First-principles data

Task: estimate the RPBE//r2SCAN+rVV10 result for the etch step HBr(g) → Br (on 1 Ga) + H (on 1 As) (HBr splitting its H-Br bond, starting over Ga and As) on (110)-oriented In0.5Ga0.5As with a clean surface (1.46 nm² slab cell) (remark: not checked against measurements; the alloy is an ordered stand-in).
Answer: adsorption energy before reaction (negative if bound) 0.08 eV, reaction energy (from the separated reactants to the product) -0.68 eV and energy of the same dissociation (from the separated reactants to its lowest product found, which may be bonded otherwise than in the equation) -0.86 eV

Q: What does rev-vdW-DF2 give for adsorbed Co(CH3C(O)CHC(CH2)O) fragment on the Si-terminated (111) facet of CoSi2?
A: The net Bader charge on the adsorbate is -1.36 e, the work function change on adsorption (one adsorbate per 1.12 nm²) is -1.00 eV and the highest harmonic wavenumber of the adsorbate is 3094 cm-1.

Task: estimate the rev-vdW-DF2//r2SCAN+rVV10 result for the reaction Li* + F* + CO(g) → Li vacancy + LiF(CO)(g) at a top Li atom (originally bonded to 5 F) on (100) surface of LiF (1.18 nm² slab cell) (remark: not checked against measurements).
Answer: overall reaction energy per atom removed 3.42 eV

Task: estimate the optB88-vdW on rev-vdW-DF2 geometries result for an ordered monolayer of the alkyne C8H6 (R-C≡CH → RCC* + ½ H2, R = phenyl) on bare Ru(0001) (3.97 molecules per nm², 2 per cell) (remark: not checked against measurements; noisy by about 0.05 eV).
Answer: work function of the uncoated surface 5.32 eV

Q: What does ωB97X-D3(BJ) give for the TiBr4···SiH3 pre-reaction complex for gas-phase abstraction leading to TiBr3 + SiH3Br (spin-1/2 state)?
A: The entropy at 298 K and 1 bar relative to the separated reactants is -97.0 J/(mol K), the total Hirshfeld charge on the first reactant's atoms is 0.04 e and the net spin population on the first reactant's atoms is 0.03.

Q: What does r2SCAN+rVV10 give for CO(ads) on β-Si3N4(0001), surface termination 6.0 OH/nm² + 6.0 NH/nm² (non-dissociative adsorption, θ = 0.67 nm⁻²) (remark: not checked against measurements; the surface is metastable, as it has a lower form)?
A: The adsorption energy (negative if bound) is -0.19 eV.

Q: What does HSE06 on r2SCAN geometries give for an O atom (bonded to 2 In, 1 Ga and 1 Zn; 3.22 Å from the defect) at interstitial H (charge -1; as H on metal; nearest metals Zn at 1.7 Å, In at 2.0 Å, In at 3.0 Å, Zn at 3.1 Å and In at 3.5 Å) in amorphous indium gallium zinc oxide with an atomic ratio of In:Ga:Zn = 5:1:3 (remark: such values missed their lab check; a learned potential made the glass; usually not the lowest form at this charge)?
A: The quadrupole coupling C_Q of ¹⁷O is 2.11 MHz.

Task: estimate the r2SCAN-D4//ωB97X-D3(BJ) result for the gas-phase bond fission of COS yielding CS + O (remark: not checked against measurements).
Answer: bond dissociation energy at 0 K 7.34 eV

Task: estimate the ωB97M-V//ωB97X-D3(BJ) result for gaseous WCp(NO)⁻ (anion of: (cyclopentadienyl)(nitrosyl)tungsten).
Answer: ground-state spin multiplicity 4

Q: What does r2SCAN give for a platinum substitutional on nickel in nickel disilicide (No. 225) (remark: the real crystal may never be dilute in its defects)?
A: The relaxation volume (192-site supercell) is 10.0 Å³, the distance from the defect atom to the nearest Si atom is 2.45 Å and the Bader charge of the Pt defect atom is -2.29 e.

Q: What does LAK on r2SCAN geometries give for a Zn atom (neighbours O at 1.93, 1.94 and 2.03 Å; nearest metal Ga at 2.64 Å; 3.05 Å from the defect) at an O vacancy holding one H (charge 0; as H on metal; the missing O was bonded to 2 Ga and 1 Zn; nearest metals Ga at 1.9 Å, Ga at 2.0 Å, Zn at 2.1 Å, Ga at 2.6 Å and Zn at 3.1 Å) in non-crystalline Ga-Zn oxide of metal composition Ga:Zn = 2:1 (remark: a learned potential made the glass; this form is never the stable one in HSE06)?
A: The net s spin on the atom (in its PAW sphere) is 0.040 electrons, the net p spin on the atom (in its PAW sphere) is 0.048 electrons and the net d spin on the atom (in its PAW sphere) is 0.014 electrons.

Task: estimate the HISS result for O vacancy near the amorphous HfO2/amorphous In3GaZn2O8 interface (6.4 Å from interface 1 in a-In3GaZn2O8, coordinated by 1 Ga, 2 In and 1 Zn) (remark: one site in one model; shallow levels aren't counted; a lower structure may be missing).
Answer: stable charge across the gap of amorphous In3GaZn2O8 2 e

Q: What does RPBE//r2SCAN+rVV10 give for the reaction CoCp(CO)2 → Co(C5H5)(CO)* + CO* (dissociative adsorption) on Mo(110) surface, no adsorbates or surface termination groups (in-plane supercell area 1.12 nm²) (remark: not checked against measurements)?
A: The adsorption energy before reaction (negative if bound) is -2.06 eV, the reaction energy (from the separated reactants to the product) is -2.25 eV and the reaction energy (from the separated reactants to the product, at the best site found) is -2.48 eV.

Task: estimate the detailed balance with unit sticking on rev-vdW-DF2 result for NbCl3 adsorbed on Si-terminated NbSi2(10-12) (remark: this method missed its lab check on binding energies; the surface itself rearranges).
Answer: log10 of the desorption rate constant in s⁻¹ (200 °C) -26.4, log10 of the desorption rate constant in s⁻¹ (300 °C) -18.5 and log10 of the desorption rate constant in s⁻¹ (400 °C) -13.0

Task: estimate the LAK result for interstitial carbon in an amorphous HfO2 stack between TiN(001) electrodes, enriched by 5.2 O per nm² (in the outermost electrode plane at interface 1, 8.6×10¹³ cm⁻²) (remark: one site in one model; includes another atom's leaving its site).
Answer: Bader charge of the C atom -0.49 e

Task: estimate the r2SCAN molecular dynamics result for one impact of a neutral 25 eV Ar atom on fluorinated monoclinic HfO2(-111) with 18.3 × 10¹⁴ F atoms/cm² (normal impact, in-plane distance from the aim point 1.14 Å for F (height 1.0 Å) and 1.30 Å for Hf (depth 0.5 Å), sample at 0 K, depths referenced to the topmost host atom, negative outward) (remark: one trajectory, not a mean).
Answer: depth of the projectile (at 1.2 fs) -4.00 Å, depth of the projectile (at 7.1 fs) -3.35 Å, depth of the projectile (at 13.1 fs) -2.70 Å, depth of the projectile (at 19.4 fs) -2.06 Å, depth of the projectile (at 20.7 fs) -1.93 Å and depth of the projectile (at 26.8 fs) -1.44 Å

Q: What does PBEsol give for tetragonal (P42/nmc) HfO2 with Gd on 6.25% of the cation sites and compensating vacancies on 1.56% of the O sites (clamped to the polar phase's (001) plane at -2% biaxial strain, in its own lowest orientation, one quasi-random Hf30Gd2O63 cell) (remark: the same calculation in r2SCAN+rVV10 missed its lab check; functionals disagree widely)?
A: The mean static permittivity (at fixed strain) is 42.0, the static permittivity normal to the film (at fixed strain, with its fourfold axis in the film's plane) is 48.6, the lowest principal static permittivity (at fixed strain) is 22.3, the middle principal static permittivity (at fixed strain) is 41.4 and the highest principal static permittivity (at fixed strain) is 62.2.

Q: What does r2SCAN-D4//ωB97X-D3(BJ) give for the vapor-phase oxidative addition (OA) step Co(CO)3 + Si2H6 → Co(SiH3)2(CO)3 (remark: the same calculation in ωB97M-V missed its lab check on activation energies)?
A: The activation enthalpy at 298 K (from separated reactants, doublet path) is -46.7 kJ/mol.

Q: What does ωB97M-V//ωB97X-D3(BJ) give for the gas-phase dissociative electron attachment e⁻ + MoCl5(OMe2) → MoCl4(OMe2) + Cl⁻ (remark: not checked against measurements)?
A: The thermochemical threshold energy at 0 K is -2.00 eV.

Task: estimate the scalar-relativistic r2SCAN result for an isolated Si⁰–Cs⁰ atom pair (Φ = V/V_C, with V_C the bare-nucleus Coulomb repulsion, lowest electronic state found) (remark: not checked against measurements).
Answer: screening function (2 Å apart) 0.000588, screening function (2.2 Å apart) 0.000221, screening function (2.4 Å apart) 1.04e-05, screening function (2.6 Å apart) -0.000226 and screening function (2.8 Å apart) -0.000390

Task: estimate the LAK ΔSCF on r2SCAN geometries result for a Zn atom (neighbours O at 1.89, 1.93 and 2.01 Å; H at 1.72 Å; nearest metal Ga at 2.90 Å; 1.72 Å from the defect) at interstitial H (charge -1; as H on metal; nearest metals Zn at 1.7 Å, In at 2.2 Å, In at 2.2 Å, Ga at 2.9 Å and In at 3.3 Å) in low-density amorphous InGaZnO4 (4.75 g/cm³) (remark: not checked against measurements; a learned potential made the glass; usually not the lowest form at this charge; includes a lasting rearrangement of the glass; without the cell's charged background, about 0.2 eV higher per unit of positive charge).
Answer: core-level Zn 2p binding-energy shift (relative to its element's mean in the defect-free film) -0.62 eV

Task: estimate the HISS result for a zinc substitutional on silicon in quartz (silicon dioxide) (No. 154) (total magnetization (μB): 0 for q = 0, 1 for q = -1) (remark: a lower electronic state was found; one vibration describes it poorly; such barriers missed their lab check, and real ones can be far lower).
Answer: classical capture barrier from the configuration-coordinate curves (electron capture at charge 0) 0.00 eV, Marcus capture barrier (electron capture at charge 0) 0.13 eV, classical capture barrier from the configuration-coordinate curves (hole capture at charge -1) 0.06 eV and Marcus capture barrier (hole capture at charge -1) 0.13 eV

Task: estimate the r2SCAN+rVV10 result for a shorted capacitor of wurtzite AlN (0001) between Ti-ended TiN(111) electrodes (8 cation planes thick, rock-salt TiN strained to fit the film, abrupt single-domain model) (remark: this method missed its lab check; sensitive to spin; includes any change in the interface's bonding).
Answer: change in the electron barrier on polarization switching (pointing away from the electrode minus toward it) -0.37 eV, change in the electron barrier on polarization switching (pointing away from the electrode minus toward it, scaled to a thick film) -0.37 eV and effective screening length -0.012 Å

Q: What does transition-state theory on rev-vdW-DF2//r2SCAN+rVV10 give for the reaction Ge-H* + InMe3 → Ge-InMe2* + CH4 (ligand exchange on a hydrogen-ended surface) on germanium (100)-(2×1) surface, dimer dangling bonds each saturated by one H (in-plane supercell area 1.28 nm²) (remark: not checked against measurements)?
A: The log10 of the rate constant of crossing the barrier in s⁻¹ (from the adsorbed state, 300 °C) is 5.8 and the log10 of the rate constant of crossing the barrier in s⁻¹ (from the adsorbed state, 400 °C) is 6.8.

Task: estimate the HSE06//r2SCAN+rVV10 result for bare α-Al2O3(0001) (1.37 nm² cell).
Answer: highest occupied level of the slab (relative to vacuum) -7.37 eV and lowest unoccupied level of the slab (relative to vacuum) -1.19 eV

Task: estimate the r2SCAN result for tantalum metal (No. 229) (stretched along [100] with all other stress components relaxed to a constant 8 GPa hydrostatic pressure, stress and strain in excess of their hydrostatic values).
Answer: lowest phonon frequency (over a small supercell's wavevectors without the translations, negative if imaginary, at 15% tensile strain) 1.27 THz

Task: estimate the ωB97M-V/C-PCM//B3LYP-D4 result for the aqueous oxidation of the Si-Si bond of Si(GeH3)2(OH)-SiH3 (a cluster model of SiGe) by HO2⁻ (3 additional explicit water molecules, 1 M etchant, stepwise oxidation) (remark: this method missed its lab check).
Answer: Gibbs energy barrier at 25 °C (largest rise from the reactants or any minimum reached first) 39.8 kJ/mol and log10 of the Eyring rate per bond in s⁻¹ (25 °C, 1 mol/L of etchant) 5.8

Q: What does r2SCAN+rVV10 with HSE06 band edges give for a titanium substitutional on indium in zinc-blende indium(III) antimonide (No. 216) (remark: an unsure finite-size correction; spin-orbit coupling matters here, and is left out; less sure for a partly filled d or f shell; this method missed its lab check)?
A: The transition level above valence band (+1/0) is 0.27 eV and the transition level below conduction band (+1/0) is 0.09 eV.

Q: What does DD-r2SCAN give for yttrium on a lattice site in diamond cubic silicon (total magnetization (μB): 1 for q = 0, 0 for q = -1) (remark: such barriers missed their lab check, and real ones can be far lower)?
A: The Marcus capture barrier (electron capture at charge 0) is 0.37 eV and the Marcus capture barrier (hole capture at charge -1) is 0.27 eV.

Q: What does PBEsol on HSE06 geometries give for the mean line of the regular C atoms inside the 4H-SiC in a stack of Al2O3/4H-SiC(0001) stack (remark: one small model of the interface)?
A: The standard deviation over atoms of the initial-state C 1s shift is 0.08 eV.

Q: What does r2SCAN give for a cadmium substitutional on indium in bixbyite indium(III) oxide (No. 206) (24d site, 6-fold O coordination, mean distance 2.19 Å) (remark: this charge state isn't settled)?
A: The distance from the Cd atom to its nearest neighbour, O (charge +1) is 2.16 Å, the displacement of the Cd atom from the lattice site (charge +1) is 0.01 Å, the distance from the Cd atom to its nearest neighbour, O (charge -1) is 2.22 Å and the displacement of the Cd atom from the lattice site (charge -1) is 0.01 Å.

Q: What does PBE0-D3(BJ)//ωB97X-D3(BJ) give for the gas-phase dissociative electron attachment e⁻ + NbI3 → NbI2⁻ + I (remark: not checked against measurements; includes a large, rough spin-orbit shift)?
A: The thermochemical threshold energy at 0 K is 0.95 eV.